{"formula": "gas-phase addition reaction of VOCl₃ with HI giving V(OH)Cl₃I", "xc": "ωB97X-D3(BJ)", "Hirshfeld atomic charge on vanadium in reactant 1 [e]": 0.45, "reacting H-I bond distance in reactant 2 [Å]": 1.61, "Mayer's bond order for the reacting hydrogen-iodine bond in the second-listed reactant": 0.99}